Simulation summary

At the HSE12 level, Ni1 O6 Pb2 Pt1 in R3 (remark: not the ground state) shows an average DOS within approximately ±0.4 eV of the Fermi level of 0.000 states/eV per atom and a maximum atom-resolved spin moment of 1.776 Bohr magnetons. According to DFT-PBEsol, ordered SrPd2P1.5Sb0.5 in P-4m2 has an average DOS within approximately ±0.4 eV of the Fermi level of 0.478 states/eV per atom. At the r²SCAN+rVV10 level, a (11-20) slab of Cu1 Ni1 Sr2 in R3m (4.2 Å thick) shows a work function Φ of 2.91 eV. At the DFT-r2SCAN level, the (010) surface of FeIr4Rh3 in C2/m (5.4 Å film) shows a magnetic moment of 0.71 Bohr magnetons per atom. According to DFT-PBEsol, a neutral C interstitial (C_i) in Al4 La1 Rh1 Si2 in P4/mmm (supercell of 32 atoms) has an average DOS within approximately ±0.4 eV of the Fermi level of 0.299 states/eV per atom. At the DFT-PBEsol level, a (100) slab of Pd5 Sn1 in C2/m (12.4 Å thick) shows a work function Φ of 4.72 eV. According to DFT-PBEsol, a neutral Na vacancy (V_Na) (site 1 of 2) in Cl6 Li1 Na2 Tl1 in R3 (supercell of 40 atoms) (remark: doubtful: the cell's symmetry or starting geometry may have kept it from a lower structure) has a maximum atom-resolved spin moment of 0.124 Bohr magnetons. At the DFT-r2SCAN level, UPtSn in P-62m shows a magnetic moment of 0.98 Bohr magnetons per atom. According to PBEsol+DMFT, the (11-20) surface of Ti2Cr2CN3 in R-3m (4.4 Å film) has a highest long-lived on-site d-electron moment in the paramagnetic (PM) phase of 0.740 Bohr magnetons, a largest instantaneous d-shell moment m_inst of 2.047 Bohr magnetons and a quasi-particle mass in units of the bare band mass of 1.577. At the DFT-PBEsol level, a neutral Rh vacancy (V_Rh) in Mg3 Rh4 Ti1 in P4/mmm (supercell of 32 atoms) shows an average DOS within approximately ±0.4 eV of the Fermi level of 0.409 states/eV per atom. At the DFT (LDA) level, a neutral H interstitial (H_i) in Co1 La6 Pt1 Rh2 in R3 (30-atom cell, chemical potentials of the pure elements) (remark: doubtful: it includes the strain energy of another functional's geometry) shows a defect formation enthalpy ΔHf of -0.74 eV. At the SCAN+rVV10 level, a (10-10) slab of Ir1 Ru5 in P-62m (8.1 Å thick) shows an average DOS within approximately ±0.2 eV of the Fermi level of 1.361 states/eV per atom. According to DFT (LDA), As1 C2 P1 Ti4 in P-6m2 has an average DOS within approximately ±0.2 eV of the Fermi level of 0.650 states/eV per atom. According to DFT (LDA), a nanosheet of hafnium(IV) sulfide in R-3m (2-layer) has a valence band maximum below the vacuum level of 6.51 eV. According to rMS-RPBEl, a neutral In interstitial in Ti5In3 in Cmmm (32-atom cell, In-rich) (remark: doubtful: it includes the strain energy of another functional's geometry) has a defect formation enthalpy ΔHf of 3.76 eV. According to rev-vdW-DF2, a (100) film of InSnBi (about 9 Å thick, with Tl for the outermost In) has a work function Φ of 4.12 eV. According to SevenNet-0 (machine-learned potential), ordered Sr0.5Ca1.5Al2O5 in P1 (remark: doubtful: the cell and its end members may not have kept one structure) has a ΔE_mix vs. Ima2 Ca2Al2O5 and Ima2 Sr2Al2O5 of 3.195 meV per atom. At the DFT-HSE06 level, Ba2 C1 I2 N2 in C2/m (remark: doubtful) shows an electron band mass of 0.78 mₑ. At the PBEsol+DMFT level, B2 Fe1 Mn1 in I4_1md shows a highest long-lived on-site d-electron moment in the paramagnetic (PM) phase of 1.165 Bohr magnetons, a largest instantaneous d-shell moment m_inst of 2.178 Bohr magnetons and a quasi-particle mass in units of the bare band mass of 2.682. At the DFT-HSE06 level, Pu1 Zn2 in Fd-3m shows a computed bandgap of 0.00 eV. According to MVS, a (110) slab of Fe1 Ir2 Mg1 in Fm-3m (4.3 Å thick) has a magnetic moment of 0.91 Bohr magnetons per atom. At the r²SCAN+D3(BJ) level, a nanosheet of ordered ZrS1.5Se0.5 in C2/m (1 ML) shows a ΔHf of -1.72 eV atom⁻¹. According to DFT-r2SCAN, Sc substituting for Sr in Sr2TiTaO6 in Fm-3m (1 in 8) has a unit-cell edge length a of 7.929 Å and a relative variation of the volume per atom of -0.775 %. At the DFT-r2SCAN level, a neutral Sc vacancy (V_Sc) (next to 1 Ni, 6 Sc and 7 Zn) in Ni1 Sc6 Zn5 in Cmmm (36-atom cell, chemical potentials of the pure elements) shows a defect formation enthalpy ΔHf of 2.37 eV.